Ag7Sn intermetallic (Fm-3m), neutral silver-on-tin antisite defect, 32-atom supercell, Ag-rich conditions | PBEsol | E_form 0.06 eV
Sn8Si7C (P1), neutral Si vacancy (site 3 of 7), 32-atom cell, from the pure elements | PBEsol | E_form -0.05 eV
hafnium palladium silicide HfPdSi (P31m), neutral silicon vacancy (next to 3 Hf and 6 Pd), pure-element reservoirs, 27-atom supercell | LDA (remark: doubtful: it includes the strain energy of another functional's geometry) | E_form 2.15 eV
In2Ga3PAs4 (Cm), neutral arsenic vacancy (next to 2 Ga and 2 In), pure-element reservoirs, 30-atom supercell | LDA (remark: doubtful: it includes the strain energy of another functional's geometry) | E_form 2.77 eV